{"formula": "TlRu2O4(AsO4)", "sg": "C2", "xc": "r2SCAN meta-GGA", "cell volume per atom [Å³/atom]": 14}
{"formula": "manganese chloride MnCl3", "sg": "C2/m", "xc": "r2SCAN+U+rVV10", "cell volume per atom [Å³/atom]": 23}